Neutral Nᵢ in La₂Ir₄ZnGe₃ [P4̄m2] (30-atom cell) was studied in r²SCAN, where its average DOS within approximately ±0.4 eV of the Fermi level equals 0.467 states/eV per atom.
Within PET-OMat-S (machine-learned potential), LaPdCd [P-62m] is found to have a volume per atom of 24.4 Å3/atom.
Neutral v_Ga (next to 1 As, 2 P and 1 Sb) in Ga₈P₆AsSb [Amm2] (32-atom cell, from the pure elements) was studied in PBEsol+D3(BJ) (remark: doubtful: it includes the strain energy of another functional's geometry), where its E_f equals 2.71 eV.
A (010)-oriented film of MgSiPAs (about 8 Å thick ({110} on the underlying tetragonal axes), with Sb for the outermost As) was studied in DFT-LDA, where its CBM depth below vacuum equals 4.45 eV.
Ge substituting for Te (3-fold site) in SnSb2Te4 [R-3m] (1 in 16) was studied in r2SCAN+rVV10, where its ΔE_sub equals 1.10 eV.
Within vdW-DF2, a neutral Pd vacancy (13-fold site) in Pd8Si2S [P-1] (33-atom cell) is found to have an average DOS within approximately ±0.4 eV of the Fermi level of 0.414 states/eV per atom.
Within HSE, neutral Rh_Y in YSc₂Rh₃ [P4/mmm] (24-atom cell) is found to have an average DOS within approximately ±0.4 eV of the Fermi level of 0.361 states/eV per atom.
La₂Bi₂O₄TeSe [Pm] was studied in HSE, where its mean nearest-neighbour (NN) distance of selenium for a coordination number of 11 equals 3.443 Å and its mean nearest-neighbour (NN) distance of tellurium for a coordination number of 11 equals 3.456 Å.
Within GGA-PBEsol, the (100) surface of In₃Se₂ [Fdd2] (9.1 Å film) is found to have an electron work function of 4.42 eV.
Within HSE, W_Nb in NbO [Pm3̄m] (16.7% W) is found to have an average DOS within approximately ±0.4 eV of the Fermi level of 0.329 states/eV per atom.
B19 MoRh [Pmma] was studied in PET-OMat-S (machine-learned potential), where its formation energy per atom equals -0.20 eV atom⁻¹.
Within GGA-PBEsol, Ir₂PdSn₄ [R3̄m] is found to have a second-order elastic constant C33 of 224.6 GPa, a second-order elastic constant C44 of 65.20 GPa, a Poisson's ratio νH in the Hill approximation of 0.347, a polycrystalline longitudinal sound velocity of 4.181 km/s, a vt (polycrystal) of 2.021 km/s and a Debye temperature from elastic constants of 247.9 K.
The (110) surface of BaY₂Ag₃ [P4/mmm] (10.5 Å film) was studied in HSE, where its calculated bandgap energy equals 0.00 eV.
Fr₂VOF₅ [I4mm] was studied in GGA-PBEsol (remark: without LO-TO splitting), where its highest Γ-point phonon frequency equals 941 1/cm.
ScFe₄As₂ [P4₂/mnm] was studied in r²SCAN (remark: doubtful), where its formation energy per atom equals -0.40 eV atom⁻¹.
Sr₃SiO₅ [P4/ncc] was studied in r2SCAN+D3(BJ)-ATM, where its formation energy per atom equals -3.27 eV atom⁻¹.
Within r²SCAN, neutral v_Ti (site 1 of 3) in Ti₂S₃ [P3̄1c] (40-atom cell) is found to have an average DOS within approximately ±0.4 eV of the Fermi level of 0.516 states/eV per atom.
Within HSE, the (110) surface of BaVSn₂F₈ [P1̄] (10.4 Å film) (remark: doubtful: the run may have ended in a false, metastable or unconverged electronic or spin state) is found to have a magnetic moment per atom of 0.19 μB per atom.
Neutral Ag_Au (next to 8 Au and 4 Cu) in Au₅Ag₂Cu [C2/m] (32-atom cell) was studied in HSE, where its average DOS within approximately ±0.4 eV of the Fermi level equals 0.242 states/eV per atom.
NiAuSn₃ [P2₁/c] was studied in SevenNet-0 (machine-learned potential), where its bulk modulus B0 equals 66 GPa.
The (110) surface of Hf₅TaFe₄ [P4/mmm] (6.6 Å film) was studied in HSE (remark: doubtful), where its magnetic moment per atom equals 0.45 μB per atom.
Within N12, the (101̄0) surface of Sc₃Ga₄Ge₂ [P6̄2m] (17.8 Å film) (remark: doubtful: it includes the strain energy of another functional's geometry) is found to have a surface energy σ of 1.20 J m-2.
Within r²SCAN, Fe₂PdPt₅ [I4/mmm] (remark: not the ground state) is found to have a volume per atom of 14.6 Å3/atom.
Within DFT-LDA, In2Al5GaTe2Se2S4 [Cm] (remark: doubtful: it includes the strain energy of another functional's geometry) is found to have a formation energy per atom of -0.63 eV atom⁻¹.
Within HSE, the (100) surface of ScNi₂Ge₂ [I4/mmm] (5.8 Å film) (remark: doubtful: it includes the strain energy of another functional's geometry) is found to have a surface energy σ of 1.69 J m-2.
Within HISS, Se substituting for I (next to 1 Bi, 4 I, 4 O and 4 Y) in a sheet of YBiO2I2 (1 in 8) (remark: doubtful) is found to have a CBM depth below vacuum of 5.97 eV.
Within HSE, Cu_Rh (site 2 of 3) in Ru₁₁Rh₃ [P3m1] (11.1% Cu) (remark: doubtful: the differences between the cells may be largely numerical noise or rounding) is found to have an average DOS within approximately ±0.4 eV of the Fermi level of 0.717 states/eV per atom.
Au_Ag in IrAg₂Zn₈ [Immm] (1 in 8) was studied in r2SCAN+SOC, where its average DOS within approximately ±0.4 eV of the Fermi level equals 0.254 states/eV per atom.
W was studied in EAM (force field), where its bulk modulus B0 equals 308 GPa. In the lab, it shows a bulk modulus of 314 GPa (bcc).
Ga_In in MgCuInTe₃ [Cm] (1 in 6) was studied in DFT-LDA, where its calculated largest energy gap near the Fermi level equals 0.472 eV and its calculated energy gap between occupied and unoccupied states equals 0.472 eV.
CaAsP₂ [P1̄] was studied in r²SCAN, where its bulk modulus B0 equals 53 GPa.
The (110) surface of Na5BrI4 [I4/mmm] (12.7 Å film) was studied in DFT-LDA, where its CBM depth below vacuum equals 2.82 eV.